Relaxed structures from a DFT study of the CsCl-type RuAl(110) / 12.7 N atoms per nm² / CsCl-type RuAl(110) junction

They can include metastable forms and reference structures, such as a clean host or a free molecule. Learned potentials proposed many of the starting structures, and made any amorphous part.

One of the parted halves (Al24N3Ru24), relaxed in r2SCAN with the first 20 atoms held:
51
Lattice="7.3069 0 0 2.4356 8.6113 0 0 0 35" pbc="T T F"
Ru 5.738 0.683 23.792
Al 0.866 1.544 23.792
Ru 3.302 2.405 23.792
Al 5.738 3.266 23.792
Ru 8.173 4.128 23.792
Al 3.302 4.989 23.792
Ru 5.738 5.85 23.792
Al 8.173 6.711 23.792
Ru 3.302 7.572 23.792
Al 5.738 8.433 23.792
Ru 2.084 0.683 25.901
Al 4.52 1.544 25.901
Ru 6.955 2.405 25.901
Al 2.084 3.266 25.901
Ru 4.52 4.128 25.901
Al 6.955 4.989 25.901
Ru 2.084 5.85 25.901
Al 4.52 6.711 25.901
Ru 6.955 7.572 25.901
Al 9.391 8.433 25.901
N 1.399 2.221 16.474
N 5.428 2.692 16.49
Ru 1.974 0.696 17.418
Ru 7.078 2.419 17.368
Al 4.452 1.361 17.451
Al 2.318 3.537 17.527
Ru 4.829 4.158 17.475
N 5.852 5.801 17.483
Al 4.17 6.767 17.469
Ru 6.801 7.466 17.573
Al 9.237 8.359 17.567
Ru 3.327 2.424 19.497
Ru 8.116 4.106 19.505
Ru 5.78 5.796 19.52
Ru 5.755 0.695 19.56
Al 0.903 1.536 19.632
Al 3.28 5.003 19.64
Al 8.183 6.713 19.626
Ru 3.279 7.577 19.59
Al 5.735 8.447 19.628
Al 5.724 3.224 19.686
Al 2.081 3.28 21.648
Ru 2.088 0.691 21.698
Al 4.515 1.551 21.684
Ru 6.971 2.396 21.709
Ru 4.526 4.132 21.691
Al 6.968 4.984 21.716
Ru 2.083 5.85 21.681
Al 4.523 6.703 21.695
Ru 6.942 7.568 21.682
Al 9.379 8.436 21.715

One of the parted halves (Al24N5Ru25), relaxed in r2SCAN with the first 20 atoms held:
54
Lattice="7.3069 0 0 2.4356 8.6113 0 0 0 35" pbc="T T F"
Ru 3.653 0 6.5
Al 6.089 0.861 6.5
Ru 1.218 1.722 6.5
Al 3.653 2.583 6.5
Ru 6.089 3.445 6.5
Al 1.218 4.306 6.5
Ru 3.653 5.167 6.5
Al 6.089 6.028 6.5
Ru 8.525 6.889 6.5
Al 3.653 7.75 6.5
Ru 0 0 8.609
Al 2.436 0.861 8.609
Ru 4.871 1.722 8.609
Al 7.307 2.583 8.609
Ru 2.436 3.445 8.609
Al 4.871 4.306 8.609
Ru 7.307 5.167 8.609
Al 2.436 6.028 8.609
Ru 4.871 6.889 8.609
Al 7.307 7.75 8.609
Ru 3.654 0.003 10.712
Al 6.105 0.839 10.713
Ru 1.216 1.693 10.692
Al 3.633 2.596 10.678
Ru 6.079 3.452 10.707
Al 8.517 4.31 10.706
Ru 3.661 5.172 10.698
Al 6.09 6.034 10.718
Ru 8.517 6.887 10.73
Al 3.65 7.734 10.728
Al 7.325 2.541 12.665
Al 2.417 5.973 12.713
Al 2.442 0.821 12.779
Ru 4.819 1.774 12.78
Al 4.807 4.322 12.784
Al 7.329 7.796 12.79
Ru 2.441 3.418 12.851
Ru 4.922 6.869 12.916
Ru 7.241 5.174 12.977
Ru 2.461 8.569 12.958
Al 5.936 1.091 14.827
Ru 6.485 3.473 14.832
Ru 1.311 1.695 14.895
Al 1.643 4.367 15.02
Al 3.567 7.015 15.028
Ru 3.804 2.741 15.083
Ru 6.075 8.585 15.121
Ru 5.82 5.887 15.212
N 2.453 8.548 15.247
N 4.939 4.175 15.684
N 2.273 5.891 15.732
Al 8.432 7.239 15.773
N 2.81 1.415 16.043
N 6.666 7.111 16.264

One of the parted halves (Al24N3Ru23), relaxed in r2SCAN with the first 20 atoms held:
50
Lattice="7.3069 0 0 2.4356 8.6113 0 0 0 35" pbc="T T F"
Ru 5.738 0.683 23.792
Al 0.866 1.544 23.792
Ru 3.302 2.405 23.792
Al 5.738 3.266 23.792
Ru 8.173 4.128 23.792
Al 3.302 4.989 23.792
Ru 5.738 5.85 23.792
Al 8.173 6.711 23.792
Ru 3.302 7.572 23.792
Al 5.738 8.433 23.792
Ru 2.084 0.683 25.901
Al 4.52 1.544 25.901
Ru 6.955 2.405 25.901
Al 2.084 3.266 25.901
Ru 4.52 4.128 25.901
Al 6.955 4.989 25.901
Ru 2.084 5.85 25.901
Al 4.52 6.711 25.901
Ru 6.955 7.572 25.901
Al 9.391 8.433 25.901
N 8.042 4.336 16.231
N 3.179 2.322 17.136
N 3.478 7.611 17.127
Ru 7.133 5.277 17.349
Al 4.75 1.531 17.465
Al 1.713 3.308 17.459
Al 4.703 6.33 17.483
Al 9.136 8.222 17.452
Ru 2.261 0.523 17.571
Ru 6.849 7.63 17.58
Ru 3.286 2.43 19.434
Ru 3.333 7.549 19.45
Ru 5.79 0.71 19.505
Al 0.873 1.562 19.61
Al 5.71 3.257 19.641
Ru 8.116 4.177 19.556
Ru 5.754 5.802 19.61
Al 8.194 6.722 19.604
Al 3.285 4.973 19.673
Al 5.761 8.445 19.713
Ru 2.082 0.691 21.7
Al 4.523 1.552 21.666
Ru 6.968 2.409 21.686
Al 2.1 3.26 21.67
Ru 4.51 4.115 21.698
Al 6.943 4.979 21.736
Ru 2.075 5.854 21.692
Al 4.494 6.715 21.696
Ru 6.965 7.568 21.699
Al 9.408 8.43 21.671

One of the parted halves (Al24N4Ru24), relaxed in r2SCAN with the first 20 atoms held:
52
Lattice="7.3069 0 0 2.4356 8.6113 0 0 0 35" pbc="T T F"
Ru 3.653 0 6.5
Al 6.089 0.861 6.5
Ru 1.218 1.722 6.5
Al 3.653 2.583 6.5
Ru 6.089 3.445 6.5
Al 1.218 4.306 6.5
Ru 3.653 5.167 6.5
Al 6.089 6.028 6.5
Ru 8.525 6.889 6.5
Al 3.653 7.75 6.5
Ru 0 0 8.609
Al 2.436 0.861 8.609
Ru 4.871 1.722 8.609
Al 7.307 2.583 8.609
Ru 2.436 3.445 8.609
Al 4.871 4.306 8.609
Ru 7.307 5.167 8.609
Al 2.436 6.028 8.609
Ru 4.871 6.889 8.609
Al 7.307 7.75 8.609
Ru 3.669 0.017 10.672
Ru 1.212 1.74 10.73
Ru 6.111 3.439 10.749
Al 1.233 4.306 10.697
Ru 3.654 5.148 10.701
Al 6.083 6.031 10.672
Ru 8.511 6.894 10.682
Al 3.631 7.765 10.696
Al 6.107 0.866 10.774
Al 3.661 2.588 10.757
Al 2.459 0.814 12.646
Al 4.871 4.284 12.712
Al 2.468 6.042 12.652
Al 7.29 7.757 12.703
Al 7.304 2.519 12.842
Ru 4.894 6.842 12.817
Ru 7.346 5.201 12.872
Ru 4.879 1.705 13.033
Ru 2.457 8.554 12.964
Ru 2.398 3.534 13.12
Ru 1.707 1.557 14.824
Ru 3.555 0.014 14.875
Ru 7.708 4.002 15.045
Ru 5.885 5.937 14.95
Al 3.771 7.428 14.981
Al 8.194 6.473 15.07
Al 6.641 0.964 15.209
N 4.872 1.439 15.244
Al 4.23 3.163 15.158
N 2.306 3.365 15.193
N 9.368 7.752 15.481
N 5.752 4.204 15.615

One of the parted halves (Al24N4Ru24), relaxed in r2SCAN with the first 20 atoms held:
52
Lattice="7.3069 0 0 2.4356 8.6113 0 0 0 35" pbc="T T F"
Ru 5.738 0.683 23.792
Al 0.866 1.544 23.792
Ru 3.302 2.405 23.792
Al 5.738 3.266 23.792
Ru 8.173 4.128 23.792
Al 3.302 4.989 23.792
Ru 5.738 5.85 23.792
Al 8.173 6.711 23.792
Ru 3.302 7.572 23.792
Al 5.738 8.433 23.792
Ru 2.084 0.683 25.901
Al 4.52 1.544 25.901
Ru 6.955 2.405 25.901
Al 2.084 3.266 25.901
Ru 4.52 4.128 25.901
Al 6.955 4.989 25.901
Ru 2.084 5.85 25.901
Al 4.52 6.711 25.901
Ru 6.955 7.572 25.901
Al 9.391 8.433 25.901
N 5.234 7.743 16.492
N 2.67 5.353 16.76
N 3.273 2.137 17.17
Al 2.296 3.613 17.291
Al 4.974 1.626 17.367
Ru 8.175 5.681 17.438
Al 4.05 6.463 17.398
Ru 6.841 7.645 17.387
Ru 2.036 0.568 17.471
Al 9.372 8.533 17.548
Ru 7.195 2.608 17.573
N 6.756 4.467 18.146
Ru 3.254 2.373 19.409
Ru 5.774 5.764 19.35
Ru 5.694 0.689 19.546
Al 0.811 1.56 19.649
Al 5.691 3.216 19.627
Ru 8.171 4.188 19.578
Ru 3.345 7.584 19.571
Al 5.746 8.388 19.62
Al 3.319 4.972 19.678
Al 8.237 6.792 19.709
Ru 2.09 0.681 21.676
Al 4.502 1.548 21.684
Ru 6.953 2.413 21.699
Al 2.097 3.247 21.711
Ru 4.524 4.109 21.67
Al 6.94 4.996 21.705
Ru 2.083 5.844 21.694
Al 4.527 6.68 21.694
Ru 6.936 7.571 21.692
Al 9.382 8.446 21.704

One of the parted halves (Al24N5Ru24), relaxed in r2SCAN with the first 20 atoms held:
53
Lattice="7.3069 0 0 2.4356 8.6113 0 0 0 35" pbc="T T F"
Ru 3.653 0 6.5
Al 6.089 0.861 6.5
Ru 1.218 1.722 6.5
Al 3.653 2.583 6.5
Ru 6.089 3.445 6.5
Al 1.218 4.306 6.5
Ru 3.653 5.167 6.5
Al 6.089 6.028 6.5
Ru 8.525 6.889 6.5
Al 3.653 7.75 6.5
Ru 0 0 8.609
Al 2.436 0.861 8.609
Ru 4.871 1.722 8.609
Al 7.307 2.583 8.609
Ru 2.436 3.445 8.609
Al 4.871 4.306 8.609
Ru 7.307 5.167 8.609
Al 2.436 6.028 8.609
Ru 4.871 6.889 8.609
Al 7.307 7.75 8.609
Al 6.102 6.031 10.646
Ru 3.658 0.031 10.696
Al 6.087 0.871 10.746
Al 3.643 2.585 10.733
Al 1.222 4.303 10.659
Ru 3.654 5.155 10.686
Ru 8.537 6.891 10.7
Al 3.658 7.773 10.702
Ru 1.21 1.728 10.769
Ru 6.088 3.443 10.767
Al 4.812 4.305 12.747
Al 2.576 6.073 12.67
Al 7.325 7.784 12.662
Al 2.42 0.827 12.806
Al 7.23 2.523 12.792
Ru 4.976 6.839 12.781
Ru 7.29 5.175 12.88
Ru 2.356 3.499 12.956
Ru 2.429 8.556 12.973
Ru 4.784 1.725 13.137
N 1.68 5.164 14.121
Al 4.102 7.652 14.863
Ru 6.386 8.372 14.914
Ru 7.943 3.638 14.962
Ru 6.02 5.755 14.998
Ru 2.932 2.163 15.124
Al 8.559 6.711 15.066
Al 6.837 1.204 15.242
N 4.926 1.563 15.287
Al 5.252 3.432 15.296
N 2.423 8.046 15.345
N 1.145 2.073 15.846
N 7.002 6.935 16.045

One of the parted halves (Al24N3Ru24), relaxed in r2SCAN with the first 20 atoms held:
51
Lattice="7.3069 0 0 2.4356 8.6113 0 0 0 35" pbc="T T F"
Ru 5.738 0.683 23.792
Al 0.866 1.544 23.792
Ru 3.302 2.405 23.792
Al 5.738 3.266 23.792
Ru 8.173 4.128 23.792
Al 3.302 4.989 23.792
Ru 5.738 5.85 23.792
Al 8.173 6.711 23.792
Ru 3.302 7.572 23.792
Al 5.738 8.433 23.792
Ru 2.084 0.683 25.901
Al 4.52 1.544 25.901
Ru 6.955 2.405 25.901
Al 2.084 3.266 25.901
Ru 4.52 4.128 25.901
Al 6.955 4.989 25.901
Ru 2.084 5.85 25.901
Al 4.52 6.711 25.901
Ru 6.955 7.572 25.901
Al 9.391 8.433 25.901
N 5.227 7.683 16.534
N 2.767 5.108 16.852
Ru 2.127 0.651 17.38
Al 2.383 3.319 17.403
Al 4.064 6.397 17.394
Ru 6.878 7.624 17.371
Al 6.924 0.012 17.492
Ru 8.314 5.62 17.515
Al 4.64 1.628 17.556
Ru 7.117 2.614 17.562
N 6.783 4.48 18.153
Ru 5.804 5.775 19.349
Ru 3.303 7.559 19.503
Ru 5.719 0.699 19.572
Al 0.857 1.533 19.582
Ru 3.275 2.417 19.551
Al 5.686 3.231 19.62
Ru 8.166 4.167 19.611
Al 5.724 8.425 19.573
Al 3.314 4.977 19.65
Al 8.205 6.809 19.728
Ru 2.077 0.661 21.687
Al 4.511 1.547 21.7
Ru 6.963 2.404 21.691
Al 2.101 3.245 21.734
Ru 4.534 4.129 21.674
Al 6.938 5.001 21.709
Ru 2.081 5.842 21.693
Al 4.515 6.692 21.666
Ru 6.924 7.579 21.694
Al 9.388 8.434 21.693

One of the parted halves (Al20N2Ru20), relaxed in r2SCAN with the first 20 atoms held:
42
Lattice="7.3069 0 0 2.4356 8.6113 0 0 0 35" pbc="T T F"
Ru 3.653 0 6.5
Al 6.089 0.861 6.5
Ru 1.218 1.722 6.5
Al 3.653 2.583 6.5
Ru 6.089 3.445 6.5
Al 1.218 4.306 6.5
Ru 3.653 5.167 6.5
Al 6.089 6.028 6.5
Ru 8.525 6.889 6.5
Al 3.653 7.75 6.5
Ru 0 0 8.609
Al 2.436 0.861 8.609
Ru 4.871 1.722 8.609
Al 7.307 2.583 8.609
Ru 2.436 3.445 8.609
Al 4.871 4.306 8.609
Ru 7.307 5.167 8.609
Al 2.436 6.028 8.609
Ru 4.871 6.889 8.609
Al 7.307 7.75 8.609
Al 6.095 6.037 10.639
Al 6.051 0.876 10.677
Ru 1.221 1.721 10.747
Al 3.694 2.572 10.685
Ru 6.106 3.473 10.698
Al 1.221 4.297 10.679
Ru 3.659 5.17 10.743
Ru 8.529 6.887 10.731
Al 3.654 7.756 10.678
Ru 6.068 8.595 10.719
Al 7.235 2.551 12.723
Al 2.46 6.075 12.733
Al 2.534 0.967 12.821
Ru 4.896 1.737 12.837
Al 4.9 4.286 12.799
Al 7.331 7.79 12.764
Ru 2.397 3.497 12.892
Ru 7.329 5.161 12.888
Ru 4.869 6.931 12.897
Ru 2.504 8.596 12.889
N 1.525 4.76 13.914
N 3.977 8.198 13.923

One of the parted halves (Al28N6Ru28), relaxed in r2SCAN with the first 20 atoms held:
62
Lattice="7.3069 0 0 2.4356 8.6113 0 0 0 35" pbc="T T F"
Ru 5.738 0.683 23.792
Al 0.866 1.544 23.792
Ru 3.302 2.405 23.792
Al 5.738 3.266 23.792
Ru 8.173 4.128 23.792
Al 3.302 4.989 23.792
Ru 5.738 5.85 23.792
Al 8.173 6.711 23.792
Ru 3.302 7.572 23.792
Al 5.738 8.433 23.792
Ru 2.084 0.683 25.901
Al 4.52 1.544 25.901
Ru 6.955 2.405 25.901
Al 2.084 3.266 25.901
Ru 4.52 4.128 25.901
Al 6.955 4.989 25.901
Ru 2.084 5.85 25.901
Al 4.52 6.711 25.901
Ru 6.955 7.572 25.901
Al 9.391 8.433 25.901
N 1.33 2.029 14.23
N 8.55 5.239 14.49
N 3.615 7.565 14.537
Al 0.367 0.552 14.909
Al 5.325 7.868 15.053
Ru 8.114 3.562 15.154
Al 2.628 6.247 15.273
Ru 5.187 0.532 15.481
Ru 2.768 1.87 15.463
Ru 7.189 6.125 15.46
N 4.611 2.438 15.56
Al 5.16 4.213 15.923
N 8.554 7.462 16.165
N 3.586 5.159 16.48
Al 2.348 3.792 17.234
Ru 7.03 2.378 17.346
Ru 2.119 0.625 17.4
Ru 6.969 4.928 17.541
Ru 6.815 7.621 17.492
Al 4.59 1.686 17.575
Al 4.477 6.485 17.563
Al 9.409 8.411 17.6
Al 0.853 1.527 19.538
Ru 3.241 2.486 19.471
Al 5.714 3.256 19.517
Ru 8.198 4.116 19.507
Ru 5.739 0.686 19.579
Ru 5.789 5.843 19.601
Al 8.21 6.729 19.563
Ru 3.333 7.538 19.578
Al 5.731 8.477 19.644
Al 3.313 5.006 19.706
Ru 2.073 0.697 21.697
Al 4.507 1.556 21.673
Ru 6.965 2.416 21.657
Al 2.109 3.266 21.719
Ru 4.542 4.121 21.682
Al 6.967 4.974 21.715
Ru 2.058 5.851 21.693
Al 4.506 6.709 21.735
Ru 6.954 7.568 21.69
Al 9.384 8.438 21.696
